DFT results

According to DFT (PBEsol), a Pb-for-Na substitution (Pb_Na) (next to 3 As, 1 Li and 2 Na) in Cs₂Na₃LiAs₂ (Pm, No. 6) (sublattice concentration 1/12) has an energy of substitution of 0.66 eV.
According to hybrid DFT (HSE06), a neutral vacant Ge site (Va_Ge) (site 3 of 13) in SnGe₁₃ (Cm, No. 8) (calculated in a cell of 42 atoms) has a calculated HOMO-LUMO gap of 0.000 eV.
At the DFT (PBEsol) level, Zr₈CrFe₂Pt (C222, No. 21) shows an atomic volume of 18.7 A^3/atom.
At the DD-RSH-CAM level, a B-for-Ge substitution (B_Ge) in hafnium germanate (C2/c, No. 15) (sublattice concentration 1/4) shows a calculated largest gap near E_F of 4.787 eV, a calculated HOMO-LUMO gap of 0.000 eV, a net μ_spin per cell of 1 μB and a largest atomic spin magnetic moment of 0.328 μB.
According to SCAN+rVV10, a neutral Al vacancy (4-fold site) in NiAl2O4 (Imma) (28-atom cell) has a net μ_spin per cell of 4.999 μB and a largest atomic spin magnetic moment of 1.221 μB.
According to DFT (r2SCAN), a thin film exposing the (100) face of CaAu₂Si₂ (≈11 Å thick, Au → Cu substitution at the outermost Au sites) has an electron work function of 4.14 eV.
At the MACE-MPA-0 (machine-learned potential) level, an In-for-Pd substitution (In_Pd) in SrMgPdGe₂ (I4̄m2, No. 119) (sublattice concentration 1/5) shows an energy of substitution of 0.81 eV.
According to DFT (r2SCAN), Hf3VO8 (C2/m) has a largest atomic spin magnetic moment of 0.882 μB.